First-principles data

According to RPBE//r2SCAN+rVV10, the reaction Ti(NMe2)4 → Ti(NMe2)3* + NMe2* (dissociative adsorption) on O-precovered Mo(110) (0.5 ML, 3-fold hollows, 2×1 overlayer) (in-plane supercell area 1.12 nm²) (remark: r2SCAN+rVV10 missed its lab check on barriers; a lower path may exist) has an activation barrier (from the adsorbed state) of 0.08 eV, a transition-state energy (relative to the separated reactants) of 1.69 eV, a reverse barrier of 0.22 eV and an overall barrier (largest rise from any state to a later one) of 1.69 eV.
According to ωB97X-D3(BJ), gaseous Sn(SH)4⁺ (doublet, cation of: tetrakis(sulfanyl)tin) has a Hirshfeld charge on the Sn atom of 0.51 e, a least positive Hirshfeld charge on one sulfanyl ligand of 0.06 e, a most positive Hirshfeld charge on one sulfanyl ligand of 0.19 e, a Hirshfeld spin population on the Sn atom of 0.01, a lowest Hirshfeld spin population on one sulfanyl ligand of 0.00 and a highest Hirshfeld spin population on one sulfanyl ligand of 0.50.
At the RPBE on r2SCAN geometries level, one impact of a neutral 25 eV Ar atom on fluorinated (-111) surface of monoclinic HfO2 with 18.3 fluorine atoms per square nanometer (incident along the normal, on a line that passes 1.14 Å from F 1.0 Å above the top and 1.30 Å from Hf 0.5 Å below the top, slab at 0 K, at the moment of the greatest force on the projectile) (remark: not checked against measurements; one trajectory, not a mean) shows a potential energy (relative to the slab at rest and the projectile far away) of 6.24 eV.
According to PBEsol on rescaled r2SCAN geometries, the bound vacancy–oxygen pair in niobium (Nb) in Im-3m, No. 229 (remark: not checked against measurements) has a log10 of the vacancies per host atom needed to trap half of the O (100 °C) of -11.9, a log10 of the vacancies per host atom needed to trap half of the O (400 °C) of -6.7 and a log10 of the vacancies per host atom needed to trap half of the O (800 °C) of -4.3.